KF (Fm$\bar{3}$m, cubic), uniaxially strained by -2% along [001] by revPBE+D3(BJ) → E$_{strain}$ 1.854 meV/atom, tension-positive uniaxial stress -1.603 GPa
ScInGa2O6 (P3m1), +1% biaxial strain in the (0001) plane by DFT-PBEsol → E$_{strain}$ 2.576 meV/atom, mean in-plane stress (negative in compression) 3.571 GPa
TiSe (P6$_3$/mmc, hexagonal), -1.2% isotropic strain within the (0001) plane by SevenNet-l3i5 (machine-learned potential) → E$_{strain}$ 2.876 meV/atom, mean in-plane stress (negative in compression) -2.361 GPa
ordered Sn$_{0.5}$Ge$_{0.25}$Si$_{0.25}$ (Pmm2, orthorhombic), -0.5% isotropic strain within the (001) plane by PET-OMat-S (machine-learned potential) → E$_{strain}$ 0.358 meV/atom, mean in-plane stress (negative in compression) -0.396 GPa
Mg$_4$ReN$_4$ (P$\bar{4}$3m, cubic), +3% isotropic strain within the (001) plane by MACE-MPA-0 (machine-learned potential) → E$_{strain}$ 13.11 meV/atom, mean in-plane stress (negative in compression) 4.844 GPa
Bi5Sb3 (R3m), +1.6% uniaxial strain along [11-20] by r²SCAN+D4 → E$_{strain}$ 1.450 meV/atom, tension-positive uniaxial stress 0.910 GPa
ZrTiO4 (Cmmm), +1.5% uniaxial strain along [001], other dimensions held by DFT-PBE → E$_{strain}$ 3.276 meV/atom, tension-positive uniaxial stress 6.265 GPa
1T-SnSe2 (P-3m1), +2% biaxial strain in the (0001) plane, other dimensions held by LDA+SOC → E$_{strain}$ 8.102 meV/atom, mean in-plane stress (negative in compression) 2.580 GPa